Y2MnFe3Al4C2 (space group Fmmm) by LDA (remark: doubtful: it includes the strain energy of another functional's geometry) => energy of mixing from YMn2Al2C and YFe2Al2C in the P4/mmm structure -0.915 meV/atom